aqueous etch step in which OH⁻ breaks the Si-O bond of the Zr-silicate cluster Si(OH)3-OZr(OH)3, 3 further explicit waters, etchant at 1 mol/L, associative path by ωB97M-V/SMD//B3LYP-D4 (remark: this method missed its lab check; includes the metal's uptake of water; the metal may hold too few waters; forms with a further bridge, which can be much lower, were left out) -> Gibbs energy of the reactant complex relative to the separated reactants (25 °C) -75.1 kJ/mol, Gibbs energy of the first transition state relative to the separated reactants (Si-O forms, 25 °C) 1.4 kJ/mol, Gibbs energy of the first intermediate relative to the separated reactants (adduct, 25 °C) -4.0 kJ/mol, Gibbs energy of the second intermediate relative to the separated reactants (adduct, 25 °C) -32.3 kJ/mol, Gibbs energy of the third transition state relative to the separated reactants (Si-O breaks, 25 °C) -17.4 kJ/mol, Gibbs energy of the product complex relative to the separated reactants (25 °C) -53.7 kJ/mol
B-O bond-breaking reaction in wet etching of borosilicate glass (modeled as a B(OH)2-OSi(OH)3 cluster) by aqueous HCl, 3 further explicit waters, etchant at 1 mol/L, its parts already together, associative path by PBE0-D3(BJ)/SMD//B3LYP-D4 (remark: this method missed its lab check) -> Gibbs energy of the reactant complex relative to the separated reactants (25 °C) 2.6 kJ/mol, Gibbs energy of the first transition state relative to the separated reactants (B-Cl forms, 25 °C) 75.9 kJ/mol, Gibbs energy of the first intermediate relative to the separated reactants (adduct, 25 °C) 60.3 kJ/mol, Gibbs energy of the second intermediate relative to the separated reactants (adduct, 25 °C) 82.3 kJ/mol, Gibbs energy of the third transition state relative to the separated reactants (B-O breaks, 25 °C) 95.5 kJ/mol, Gibbs energy of the product complex relative to the separated reactants (25 °C) 66.3 kJ/mol
aqueous cleavage of the Si-O bond of Si(CH3)-O at a corner of the cage Si4O6, whose other corners bear H (a cluster model of a low-k organosilicate) by OH⁻, 3 further explicit waters, etchant at 1 mol/L, associative path by ωB97M-V/C-PCM//B3LYP-D4 (remark: this method missed its lab check) -> Gibbs energy of the reactant complex relative to the separated reactants (25 °C) 43.4 kJ/mol, Gibbs energy of the first transition state relative to the separated reactants (Si-O forms, 25 °C) 53.2 kJ/mol, Gibbs energy of the intermediate relative to the separated reactants (adduct, 25 °C) 1.3 kJ/mol, Gibbs energy of the second transition state relative to the separated reactants (Si-O breaks, 25 °C) 5.0 kJ/mol, Gibbs energy of the product complex relative to the separated reactants (25 °C) -82.5 kJ/mol
the aqueous cleavage of the Si-Si bond of Si(OH)-Si at a corner of a ten-atom cage cut from silicon and capped with H, as on a (111) face (a cluster model of silicon) by HF2⁻, 3 further explicit waters, etchant at 1 mol/L, associative path by LC-ωPBE-D3(BJ)/SMD//B3LYP-D4 (remark: this method missed its lab check) -> Gibbs energy of the reactant complex relative to the separated reactants (25 °C) 20.2 kJ/mol, Gibbs energy of the first transition state relative to the separated reactants (Si-F forms, 25 °C) 64.4 kJ/mol, Gibbs energy of the first intermediate relative to the separated reactants (adduct, 25 °C) 56.7 kJ/mol, Gibbs energy of the second intermediate relative to the separated reactants (with the bond broken and a new group on the center, 25 °C) 68.9 kJ/mol, Gibbs energy of the third transition state relative to the separated reactants (2 H transfers, 25 °C) 90.8 kJ/mol, Gibbs energy of the product complex relative to the separated reactants (25 °C) -44.2 kJ/mol
HF-promoted aqueous Si–Br hydrolysis in SiH2(SiH3)–Br (a model cluster for Si after halogen etching), 3 further explicit waters, etchant at 1 mol/L, associative path by ωB97M-V/C-PCM//B3LYP-D4 (remark: this method missed its lab check) -> Gibbs energy of the reactant complex relative to the separated reactants (25 °C) 30.0 kJ/mol, Gibbs energy of the intermediate relative to the separated reactants (adduct, 25 °C) 14.4 kJ/mol, Gibbs energy of the second transition state relative to the separated reactants (Si-Br breaks and 2 H transfers, 25 °C) 21.1 kJ/mol, Gibbs energy of the product complex relative to the separated reactants (25 °C) 4.4 kJ/mol
aqueous oxidation of the Si-Si bond of Si(OH)-Si across the dimer of a nine-atom cage cut from Si(100) and capped with H (a cluster model of silicon) by H2O2, 3 further explicit waters, etchant at 1 mol/L, multistep oxidation by ωB97M-V/SMD//B3LYP-D4 (remark: this method missed its lab check) -> Gibbs energy of the reactant complex relative to the separated reactants (25 °C) 22.7 kJ/mol, Gibbs energy of the intermediate relative to the separated reactants (adduct, 25 °C) 75.6 kJ/mol, Gibbs energy of the second transition state relative to the separated reactants (Si-O forms, Si-Si breaks, O-O breaks and 2 H transfers, 25 °C) 92.3 kJ/mol, Gibbs energy of the product complex relative to the separated reactants (25 °C) -487.7 kJ/mol
F⁻-mediated hydrolysis of the Si–O linkage in the SiO2 model compound Si(OH)3-OSiH3 under aqueous conditions, 3 further explicit waters, etchant at 1 mol/L, associative path by ωB97M-V/SMD//B3LYP-D4 (remark: this method missed its lab check) -> Gibbs energy of the reactant complex relative to the separated reactants (25 °C) 7.1 kJ/mol, Gibbs energy of the first transition state relative to the separated reactants (Si-O forms and H transfer, 25 °C) 67.8 kJ/mol, Gibbs energy of the intermediate relative to the separated reactants (adduct, 25 °C) 51.6 kJ/mol, Gibbs energy of the second transition state relative to the separated reactants (Si-O breaks and H transfer, 25 °C) 67.3 kJ/mol, Gibbs energy of the product complex relative to the separated reactants (25 °C) 17.6 kJ/mol
Ge-Si bond breaking by OH⁻(aq) in SiGe modeled as a GeH2(SiH3)-SiH3 cluster, 3 further explicit waters, etchant at 1 mol/L, direct path with no adduct by PBE0-D3(BJ)/SMD//B3LYP-D4 (remark: this method missed its lab check) -> Gibbs energy of the reactant complex relative to the separated reactants (25 °C) 33.8 kJ/mol, Gibbs energy of the intermediate relative to the separated reactants (with the bond broken and a new group on the center, 25 °C) 110.9 kJ/mol, Gibbs energy of the second transition state relative to the separated reactants (H transfer, 25 °C) 118.0 kJ/mol, Gibbs energy of the product complex relative to the separated reactants (25 °C) 41.0 kJ/mol
the aqueous cleavage of the Si-N bond of SiH-NH at a corner of the cage Si4(NH)6, whose other corners bear H (a cluster model of silicon nitride) by acid hydrolysis with H3O⁺, 3 further explicit waters, etchant at 1 mol/L, associative path by r2SCAN-D4/SMD//B3LYP-D4 (remark: this method missed its lab check) -> Gibbs energy of the reactant complex relative to the separated reactants (25 °C) -10.8 kJ/mol, Gibbs energy of the first intermediate relative to the separated reactants (adduct, 25 °C) -23.4 kJ/mol, Gibbs energy of the second transition state relative to the separated reactants (Si-N breaks and H transfer, 25 °C) -30.6 kJ/mol, Gibbs energy of the product complex relative to the separated reactants (25 °C) -125.4 kJ/mol
the aqueous cleavage of the B-O bond of B(OH)2-OSi(OH)3 (a cluster model of borosilicate glass) by water (helped by F⁻), 3 further explicit waters, etchant at 1 mol/L, associative path by LC-ωPBE-D3(BJ)/SMD//B3LYP-D4 (remark: this method missed its lab check) -> Gibbs energy of the reactant complex relative to the separated reactants (25 °C) 7.6 kJ/mol, Gibbs energy of the first transition state relative to the separated reactants (B-O forms, 25 °C) 32.1 kJ/mol, Gibbs energy of the first intermediate relative to the separated reactants (adduct, 25 °C) 23.7 kJ/mol, Gibbs energy of the second transition state relative to the separated reactants (H transfer, 25 °C) 29.6 kJ/mol, Gibbs energy of the second intermediate relative to the separated reactants (adduct, 25 °C) 21.3 kJ/mol, Gibbs energy of the third transition state relative to the separated reactants (B-O breaks and H transfer, 25 °C) 45.6 kJ/mol
NH3-induced splitting of Si(OSiH3)2F-OSiH3 (SiO2 model cluster) at its Si–O bond under aqueous conditions, 3 further explicit waters, etchant at 1 mol/L, associative path by PBE0-D3(BJ)/SMD//B3LYP-D4 (remark: this method missed its lab check) -> Gibbs energy of the reactant complex relative to the separated reactants (25 °C) 37.1 kJ/mol, Gibbs energy of the first transition state relative to the separated reactants (Si-N forms, 25 °C) 62.3 kJ/mol, Gibbs energy of the first intermediate relative to the separated reactants (adduct, 25 °C) 28.7 kJ/mol, Gibbs energy of the second transition state relative to the separated reactants (Si-O forms, 25 °C) 65.5 kJ/mol, Gibbs energy of the second intermediate relative to the separated reactants (adduct, 25 °C) 51.1 kJ/mol, Gibbs energy of the third transition state relative to the separated reactants (3 H transfers, 25 °C) 78.5 kJ/mol
aqueous oxidation of the Ge-Ge bond of Ge(SiH3)2(OH)-GeH3 (a cluster model of SiGe) by peracetic acid, 3 further explicit waters, etchant at 1 mol/L, one-step oxidation by r2SCAN-D4/SMD//B3LYP-D4 (remark: this method missed its lab check) -> Gibbs energy of the reactant complex relative to the separated reactants (25 °C) 15.2 kJ/mol, Gibbs energy of the transition state relative to the separated reactants (3 Ge-O bonds form, Ge-Ge breaks and O-O breaks, 25 °C) 74.4 kJ/mol, Gibbs energy of the product complex relative to the separated reactants (25 °C) -338.5 kJ/mol
Al-O bond breaking by HF2⁻(aq) in Al2O3 modeled as an Al(OH)F(H2O)-OAl(OH)2(H2O) cluster, 3 further explicit waters, etchant at 1 mol/L, a path on which the metal first binds the new group by r2SCAN-D4/SMD//B3LYP-D4 (remark: this method missed its lab check; includes the metal's uptake of water; the metal may hold too few waters; forms with a further bridge, which can be much lower, were left out) -> Gibbs energy of the reactant complex relative to the separated reactants (25 °C) -20.1 kJ/mol, Gibbs energy of the first transition state relative to the separated reactants (Al-F forms and H transfer, 25 °C) -4.4 kJ/mol, Gibbs energy of the first intermediate relative to the separated reactants (with the bond whole and a new group other than water on the metal, 25 °C) -73.9 kJ/mol, Gibbs energy of the second transition state relative to the separated reactants (Al-F forms, 25 °C) -38.8 kJ/mol, Gibbs energy of the second intermediate relative to the separated reactants (with the bond whole and a new group other than water on the metal, 25 °C) -97.2 kJ/mol, Gibbs energy of the third transition state relative to the separated reactants (Al-O breaks, 25 °C) -61.3 kJ/mol
the aqueous oxidation of the Si-Si bond of Si(OSiH3)2(SiH3)-SiH3 (a cluster model of silicon under its native oxide) by H2O2, 3 further explicit waters, etchant at 1 mol/L, multistep oxidation by ωB97M-V/C-PCM//B3LYP-D4 (remark: this method missed its lab check) -> Gibbs energy of the reactant complex relative to the separated reactants (25 °C) 33.0 kJ/mol, Gibbs energy of the intermediate relative to the separated reactants (adduct, 25 °C) 79.5 kJ/mol, Gibbs energy of the second transition state relative to the separated reactants (Si-O forms, Si-Si breaks, O-O breaks and H transfer, 25 °C) 113.1 kJ/mol, Gibbs energy of the product complex relative to the separated reactants (25 °C) -515.7 kJ/mol
the aqueous cleavage of the Si-H bond of Si(SiH3)3-H (a cluster model of silicon) by H2F3⁻, 3 further explicit waters, etchant at 1 mol/L, associative path by ωB97M-V/SMD//B3LYP-D4 (remark: this method missed its lab check) -> Gibbs energy of the reactant complex relative to the separated reactants (25 °C) 31.6 kJ/mol, Gibbs energy of the first transition state relative to the separated reactants (Si-F forms and 3 H transfers, 25 °C) 80.1 kJ/mol, Gibbs energy of the intermediate relative to the separated reactants (adduct, 25 °C) 66.4 kJ/mol, Gibbs energy of the second transition state relative to the separated reactants (Si-H breaks and H transfer, 25 °C) 87.3 kJ/mol, Gibbs energy of the product complex relative to the separated reactants (25 °C) -24.7 kJ/mol
the aqueous cleavage of the In-O bond of In(OH)F(H2O)-OIn(OH)2(H2O) (a cluster model of In2O3) by HF with H3O⁺, 3 further explicit waters, etchant at 1 mol/L, its parts already together, a path on which the metal first binds the new group by PBE0-D3(BJ)/SMD//B3LYP-D4 (remark: this method missed its lab check; includes the metal's uptake of water; the metal may hold too few waters; forms with a further bridge, which can be much lower, were left out) -> Gibbs energy of the reactant complex relative to the separated reactants (25 °C) -95.4 kJ/mol, Gibbs energy of the first transition state relative to the separated reactants (In-F forms, 25 °C) -78.0 kJ/mol, Gibbs energy of the intermediate relative to the separated reactants (with the bond whole and a new group other than water on the metal, 25 °C) -115.5 kJ/mol, Gibbs energy of the second transition state relative to the separated reactants (In-O breaks, 25 °C) -75.7 kJ/mol, Gibbs energy of the product complex relative to the separated reactants (25 °C) -87.9 kJ/mol